Calculated properties

Formula & Symmetry & Method & Result \\
\hline
KBaOsO$_{4}$ & I4mm, no. 107 & DFT (r2SCAN) & mean Bader basin volume (K) 17.1 Å³; mean Bader basin volume (Ba) 23.1 Å³; mean Bader basin volume (Os) 10.6 Å³; mean Bader basin volume (O) 13.1 Å³ \\
Sr2MnAlS5 & P1 & DFT (r2SCAN) & nearest neighbours (Al–S) 2.19 Å; nearest neighbours (Mn–S) 2.33 Å; nearest neighbours (Sr–S) 2.93 Å \\
ZrMoN & P4/nmm, no. 129 & DFT (r2SCAN) & quadrupole coupling size (Mo) 0.592 MHz; highest NQR line (Mo) 0.178 MHz; field gradient Vzz (N) 1.44 ×10²¹ V/m²; field gradient's asymmetry (N) 0.00; quadrupole coupling size (N) 0.714 MHz; highest NQR line (N) 0.535 MHz \\
NiPt$_{6}$Cu$_{5}$ & P2/m, no. 10 & DFT (r2SCAN) & magnetisation 0.14 T; spin polarisation at Fermi level -35 % \\
C$_{13}$H$_{13}$FN$_{2}$OS & P$\bar{1}$, no. 2 & r2SCAN+rVV10 & nearest neighbours (C–S) 1.68 Å \\
YbMnIrGe$_{2}$ & I$\bar{4}$m2, no. 119 & DFT (r2SCAN) & nearest neighbours (Ir–Ge) 2.48 Å; nearest neighbours (Mn–Ge) 2.48 Å; nearest neighbours (Yb–Ge) 3.10 Å \\
Sr3NiP2 & Pnma & r2SCAN+rVV10 & field gradient Vzz (Ni) 14.1 ×10²¹ V/m²; field gradient's asymmetry (Ni) 0.23; quadrupole coupling size (Ni) 55.1 MHz; highest NQR line (Ni) 27.8 MHz \\
KCN$_{4}$HO$_{5}$ & Cc, no. 9 & DFT (r2SCAN) & elastic constant (C46) 0.6 GPa \\
GaTeSe$_{2}$ & P1, no. 1 & r2SCAN+rVV10 & electron mass (at 3° from [1−10]) 0.23 m_e; electron mass (at 5° from [111]) 1.3 m_e; electron mass (at 16° from [01−1]) 2.3 m_e \\
Sc12Co5Te & Immm & DFT (r2SCAN) & volume 19.5 Å³ per atom \\
PdAu$_{2}$Bi$_{2}$Sb$_{2}$ & C2/m, no. 12 & r2SCAN+rVV10 & plasma frequency 5.29 eV; rms Fermi velocity 8.10 ×10⁵ m/s; resistivity times mean free path 15.2 ×10⁻¹⁶ Ω m²; lowest plasma frequency 4.81 eV; highest plasma frequency 5.65 eV; resistivity times mean free path along best axis 13.8 ×10⁻¹⁶ Ω m² \\
Ba$_{2}$FeIr$_{3}$O$_{12}$ & R$\bar{3}$m, no. 166 & DFT (r2SCAN) & bulk over shear modulus 1.70; longitudinal sound speed 5.41 km/s; transverse sound speed 3.11 km/s; mean sound speed 3.45 km/s; Debye temperature 433 K; minimum lattice thermal conductivity 1.1 W/(m K) \\